First-principles data

a calculation of effective masses (r2SCAN on HSE06's structure, without spin-orbit coupling) predicts that zinc blende aluminum nitride (remark: or more) has an electrons' least distance to the next band, among the states near their edge of 5.00 eV and an electrons' distance to the next band at their edge of 5.00 eV.